Computed values

a-InGaZnO4 (low density, 4.75 g/cc), O atom (neighbours Ga at 1.88 Å (which has 4 O), Ga at 1.95 Å (4 O), Ga at 2.02 Å (4 O); 1.68 Å from the defect) at an O vacancy (charge +2; the missing O was bonded to 1 In and 2 Ga; nearest metals Ga at 1.9 Å, Ga at 2.0 Å, In at 2.4 Å, Ga at 3.3 Å and Ga at 3.5 Å), broadening = 1 eV, energy calibrated to expt. ZnO peak
functional: r2SCAN with a full core hole
remark: such values missed their lab check; a learned potential made the glass
E_onset (O K-edge, σ = 0.25 Mb): 532.28 eV
O K-edge XAS centroid (528–548 eV): 538.72 eV
energy position of peak 1 of 2 in the O K-edge X-ray absorption near-edge structure: 535.0 eV
position of the 2nd of 2 oxygen K-edge absorption peaks: 542.3 eV

Si–Si bond oxidation by H2O2 in water at a SiF2-Si edge site of the H-capped Si10 cage cluster modeling Si(100), 3 additional explicit water molecules, 1 M etchant, stepwise oxidation
functional: r2SCAN-D4/SMD//B3LYP-D4
remark: this method missed its lab check; the change with temperature is unreliable
log10 of the reaction rate per bond in 1/s from the Eyring equation at 80 °C with 1 M etchant: 6.7

polar orthorhombic ZrO2 whose cation sites are 6.25% Y and 3.12% Si, with 1.56% of the O sites vacant to compensate, zero pressure, one Zr29Y2SiO63 SQS
functional: LDA
remark: not checked against measurements
calculated electronic band gap (counting any defect levels): 3.6 eV

aqueous reaction H2O2 + [Si(OH)3(OAl(OH)3)]⁻ → [Al(OH)3(OOH)]⁻ + Si(OH)4, pure water as a continuum only, non-dissociated solutes at 1 mol/L
functional: r2SCAN-D4/SMD//B3LYP-D4
remark: checked against only a few measurements
G(products) − G(reactants) at 25 °C: 28.8 kJ/mol

the gas-phase addition MoO2Br2 + HCl → MoO(OH)Br2Cl
functional: ωB97X-D3(BJ)
Hirshfeld stockholder charge of the first reactant's molybdenum atom: 0.83 e
separation between the H and Cl atoms of the second reactant's reacting bond: 1.28 Å
MBO(H–Cl) for the reacting bond in the second reactant: 0.99

monoclinic zirconium oxide in P21/c, nitrogen–hydrogen defect pair (N_O–H_i), charge -1, spin 1/2, on the O site with 3 Zr at a mean 2.09 Å, about C1 symmetry, nucleus: Zr with 6 O at 2.13 to 2.28 Å, 1 N at 2.17 Å and 1 H at 2.41 Å, with the most spin
functional: PBEsol on HSE06 geometries
remark: hardly checked against measurements for such a metal; this charge is never the stable one; much of the isotropic part may be the PAW potential's error; the isotropic part is numerically unsure by about 3 MHz; the orbital term is left out, and may be large; the isotropic part lacks core polarization
⁹¹Zr Fermi contact term A_iso: 29.8 MHz

a (001) superlattice of rock-salt SrO and BaO, 3 and 1 cation planes in turn, stress-free
functional: r2SCAN+rVV10
remark: not checked against measurements
energy relative to 0.75 rock-salt SrO + 0.25 rock-salt BaO: 64.3 meV per formula unit

amorphous TiO2 film surface with an areal OH density of 4.1/nm², reaction Ru(cymene)(chd) → Ru(cymene)* + chd (Ru(cymene)(chd) = (1,3-cyclohexadiene)(p-cymene)ruthenium), lateral cell area: 1.46 nm²
functional: optB88-vdW//r2SCAN+rVV10
remark: not checked against measurements; one patch of a glass that a learned potential made
ΔE, separated reactants → adsorbed products: -0.27 eV
reaction energy to the fully separated products, referenced to the separated reactants: 0.72 eV
by-product desorption energy: 0.99 eV

the first intermediate in the aqueous cleavage of the Si-N bond of SiF3-N(SiH3)2 (a cluster model of silicon nitride) by water (helped by NH3), 3 further explicit waters, etchant at 1 mol/L, associative path; at this point: adduct
functional: ωB97M-V/SMD//B3LYP-D4
WBI of the Si–N bond to the leaving group: 0.74
IAO atomic charge at the Si centre: 1.98 e
intrinsic atomic orbital (IAO) charge of the departing nitrogen: -1.33 e
Si–O Wiberg index for the newly created bond: 0.57

EtCOOH adsorbed on Mo(110), with half a layer of O in threefold hollows (2×1), molecular adsorbate, areal density 0.89 nm⁻²
functional: vdW-DF2
remark: not checked against measurements
electronic adsorption energy ΔE_ads, exothermic negative: -1.06 eV

the gas-phase dissociative electron attachment e⁻ + GaMe2(OMe) → GaMe(OMe)⁻ + CH3
functional: CCSD(T)//ωB97X-D3(BJ)
remark: not checked against measurements
reaction threshold energy from thermochemistry at 0 K: 1.74 eV

mono-Br-terminated Si(100)-(2×1) (one Br bonded to each dimer atom), etch step (*Si)2SiBr2 → the surface without it + SiBr2(g) (SiBr2 leaving; once the site has reacted with 1 HBr), lateral cell area of 1.18 nm²
functional: r2SCAN+rVV10
remark: this method missed its lab check on barriers; includes the strain of a crowded layer
reaction barrier: 1.91 eV
reverse barrier from the adsorbed products: 0.14 eV
highest overall barrier between any state and a later state, with the desorption step counted: 2.32 eV

slab model of the tetragonal HfO2 (110) surface (P42/nmc, free-standing, 6 cation layers), bare slab constrained to its own symmetry, lateral cell dimensions optimized, areas based on the original cut, indices in the 3.6 × 3.6 × 5.2 Å basis
functional: r2SCAN+rVV10
remark: not checked against measurements; keeps its phase only while its symmetry is held
average net cation charge from Bader analysis in cation layer 1 from the surface, mean of both surfaces: 2.59 e
average net cation charge from Bader analysis in cation layer 2 from the surface, mean of both surfaces: 2.66 e
average net cation charge from Bader analysis in cation layer 3 from the surface, mean of both surfaces: 2.67 e

ZnO in P63mc, I2 stacking fault on (0001), with 2×10²⁰ free electrons per cm³
functional: HSE06 on r2SCAN geometries
remark: not checked against measurements
planar fault energy: 79.0 mJ/m²

bare Ru(0001), (cyclopentadienyl)tris(dimethylamido)hafnium adsorbed on a full inhibitor layer of diethyl sulfide (bound by Et2S → C2H5S* + C2H5*; 2.5 per nm²), less one molecule per cell,, 1.57 nm² cell
functional: transition-state theory on optB88-vdW//r2SCAN+rVV10
remark: not checked against measurements; with estimated vibrations
activation energy of non-dissociative desorption at 250 °C (Arrhenius): 1.75 eV
lg(k_des/s⁻¹), molecular desorption, T = 150 °C: 3.0
lg(k_des/s⁻¹), molecular desorption, T = 250 °C: 7.0
lg(k_des/s⁻¹), molecular desorption, T = 350 °C: 9.7

gas-phase reaction [Ge(NEtMe)2]2 → 2 Ge(NEtMe)2
functional: a collision-limit estimate on ωB97M-V//PBE0-D3(BJ)
remark: not checked against measurements
upper limit of log10 k∞ (k∞ in s⁻¹) at 200 °C: 11.6
upper limit of log10 k∞ (k∞ in s⁻¹) at 300 °C: 13.0

gas-phase dissociative ionization e⁻ + CF3OO → CF3O⁺ (much stretched) + O + 2 e⁻, parent molecule: trifluoromethylperoxyl radical
functional: ωB97M-V//ωB97X-D3(BJ)
remark: not checked against measurements; DFT may falsely share the charge between the ion's pieces
reaction threshold energy from thermochemistry at 0 K: 15.42 eV

HfAl in Cmcm, Al_Hf–V_Hf defect complex
functional: r²SCAN
remark: this method missed its lab check on diffusion in compounds; its lowest form is Al vacancy plus 2 × Al on Hf's site
effective energy of formation of the defect at 300 °C, stoichiometric crystal: 4.09 eV

N_O in amorphous In-Ga-Zn-O (In:Ga:Zn = 3:1:2), O site originally coordinated by Ga (1.80 Å) and two In (2.07 and 2.24 Å)
functional: r²SCAN
remark: a learned potential made the glass; not checked against measurements, and a related check on crystals missed; one site in one model
O-vacancy filling reaction energy vs. ½N2 (q_empty = 0, q_filled = -1, EF at CBM, favorable below zero): 0.98 eV
O-vacancy filling reaction energy vs. ½N2 (q_empty = +2, q_filled = -1, EF at CBM, favorable below zero): 1.61 eV

bare W(110), intact adsorbed EtSH, coverage 0.88 per nm²
functional: r2SCAN on r2SCAN+rVV10 geometries
remark: at best metastable, as a reacted form is lower
work function after adsorption: 3.92 eV

gas-phase dissociation BH3(NMe3) → BH2(NMe3) + H
functional: PBE0-D3(BJ)//ωB97X-D3(BJ)
remark: not checked against measurements
bond strength (BDE, 0 K): 4.15 eV

a shorted capacitor of wurtzite Al0.67Sc0.33N (0001) between Rh-ended RhAl(001) electrodes, 8 cation planes thick, ordered alloy with zigzag chains of the rarer cation, CsCl-type RhAl strained to fit the film, abrupt single-domain model
functional: LDA on r2SCAN+rVV10 geometries
remark: the same calculation in r2SCAN+rVV10 missed its lab check; the electrode is strained by up to 5.3%; includes any change in the interface's bonding
ΔφBn on switching P from pointing toward the electrode to pointing away from it: 0.85 eV

α-cristobalite SiO2(101) with 4.9 single silanols per nm², band of the skeletal bend at CH bonded to two C and Hf (the lower in wavenumber of 2 such; 2 modes per cell) at the reacting site after the step O-H* + HfCp(NMe2)3 → O-Hf(C5H5)(NMe2)2* + HNMe2, 1.6 nm² cell
functional: PBEsol
remark: not checked against measurements; the product may have lower forms
out-of-plane IR intensity per cell: 0.3 km/mol

gaseous IrH2F2, name: difluorodihydridoiridium
functional: binary-encounter-Bethe (BEB) theory on Hartree-Fock orbitals with an ωB97M-V threshold
remark: not checked against measurements; Hartree-Fock's electronic state may differ from DFT's
Maxwell-averaged electron ionisation rate coefficient ⟨σv⟩ at Te = 2 eV: 5.4e-17 m³/s
Maxwell-averaged electron ionisation rate coefficient ⟨σv⟩ at Te = 3 eV: 6.1e-16 m³/s
Maxwell-averaged electron ionisation rate coefficient ⟨σv⟩ at Te = 5 eV: 5.6e-15 m³/s
Maxwell-averaged electron ionisation rate coefficient ⟨σv⟩ at Te = 10 eV: 3.8e-14 m³/s